Within PBE, magnesium at the lithium position in NaLiAl2O4 (Pc) (substituted fraction x = 1/4) is found to have a lattice constant a of 5.162 Å, a b-axis lattice constant of 6.825 Å, a unit-cell parameter c of 5.452 Å, a ⟨d⟩ from the doped site to its 3 NNs of 2.073 Å and a volume change per atom of 1.581 %.